DFT results

With DFT-PBEsol, we obtain for a neutral vacancy on the titanium sublattice (V_Ti) (site 1 of 2) in Ti4ZrN5 in C2/m (30-site supercell, all Δμ = 0 relative to the elemental phases) an E_form of 3.37 eV.
Calculations on the neutral chlorine self-interstitial (Cl_i) in BiTeCl in P6_3mc (24-atom supercell, +1.6% in-plane biaxial strain, (0001)-oriented in the ordered crystal's frame) with DFT-HSE06 yield a calculated gap between the highest occupied and lowest unoccupied levels of 0.000 eV.
With revPBE, we obtain for the (010) surface of In3AlP4 in Cm (8.3 Å film) an ionization potential of 5.25 eV.
With DFT-PBE, we obtain for the (001) surface of TiZrO4 in P2/c (thickness t = 5.2 Å) a CBM depth below vacuum of 3.24 eV.
Calculations on NiPO3 in C2/m with rev-vdW-DF2 (remark: not the ground state) yield a lattice constant a of 4.907 Å, a cell length b of 8.412 Å and a c-axis lattice parameter of 5.416 Å.
With PBE+D3(BJ), we obtain for a sheet of WTa2S6 in Cm (2 ML) an average DOS within approximately ±0.2 eV of the Fermi level of 0.536 states/eV per atom.
With DFT-PBEsol, we obtain for the (110) surface of ScInN2 in P4/mmm (9.1 Å film) a CBM depth below vacuum of 3.79 eV.
With DFT-PBEsol, we obtain for the (100) surface of PtNiGeSi in Pmn2_1 (thickness t = 7.1 Å) a surface energy per unit area of 1.71 J/m2.
Calculations on Mg4SO3 in Pm-3m with PBE+D3(BJ) yield a cell volume per atom of 11.8 A^3/atom.
With DFT-PBE, we obtain for a neutral vacancy on the gallium sublattice (V_Ga) (site 1 of 3) in GaInP2 in Cm (periodic cell with 36 atoms) (remark: doubtful) a total spin magnetic moment of the cell of 0.496 Bohr magnetons and a max. atomic spin moment m_s of 0.070 Bohr magnetons.
Calculations on a neutral vacancy on the hafnium sublattice (V_Hf) (site 3 of 4) in a sheet of Ta2Hf6TeSSe14 (periodic cell with 24 atoms) with DFT-PBEsol yield an average DOS within approximately ±0.4 eV of the Fermi level of 0.279 states/eV per atom.
Calculations on CuSe2 in Pa-3 with DFT-PBE yield an average DOS within approximately ±0.4 eV of the Fermi level of 0.569 states/eV per atom.